Computed values

Task: estimate the WC result for Fe3PdNi2 [C2/m, monoclinic] (+2% biaxial strain in the (001) plane, other dimensions held).
Answer: net magnetic moment μ 1.65 μB/atom

Task: estimate the PBEsol result for HgInGaSe4 [Aem2, orthorhombic] (remark: doubtful: the gap is so narrow that the bands may be inverted).
Answer: directionally averaged hole effective mass (harmonic mean) 0.570 mₑ